Calculations on Tc on Ti's site in rutile TiO2 [P42/mnm] (charge -1, spin 1, about D2h symmetry, nucleus: Ti with 6 O at 1.93 to 1.99 Å, 3.58 Å from the atom with the most spin, mean of 4 alike) with PBEsol on HSE06 geometries (remark: hardly checked against measurements for such a metal; much of the isotropic part may be the PAW potential's error; the orbital term is left out, and may be large) yield an A_iso(⁴⁷Ti) of -0.20 MHz.